compound	symmetry	system	theory	remark	surface energy [J/m²]	measured
Gd2V2O2Se3	R-3m, #166	(0001)-oriented surface, another cut	r2SCAN meta-GGA	perhaps lowered by a distortion	1.7	-
Be2AlSbTe2	Pmmm, #47	(011)-oriented surface	r2SCAN+rVV10	-	0.2	-
Ag11GaMoAs3Se16	Pm, #6	(10-1)-oriented surface	r2SCAN+rVV10	-	0.3	-
Ni8GeSi7	P-1	(02-1) surface, no spin	r2SCAN meta-GGA	-	1.9	-
Nb9O	Im-3m, #229	(211)-oriented surface	r2SCAN meta-GGA	-	2.3	-
NbMo7	P4/mmm	(201) surface	r2SCAN meta-GGA	-	3.2	-
TaNb4C5	Immm	(105) surface	r2SCAN meta-GGA	-	1.6	-
zinc orthotellurate (Zn3TeO6)	R-3, #148	(11-20)-oriented surface	r2SCAN meta-GGA	-	0.8	-
calcite calcium carbonate	R-3c, #167	(10-17)-oriented surface	r2SCAN meta-GGA	perhaps lowered by a distortion	0.6	CaCO3 (R-3c): surface energy 0.23 J/m² (experimental)
gadolinium cuprate (Gd2CuO4)	I4/mmm, #139	(103)-oriented surface	r2SCAN+U+rVV10	may be polar	1.5	-
Na4Ag4GaAl7O16	P3m1, #156	(11-20)-oriented surface	r2SCAN meta-GGA	-	1.2	-
Cs4Li4CrMo3O16	P-43m, #215	(110)-oriented surface, no spin	r2SCAN+rVV10	-	0.4	-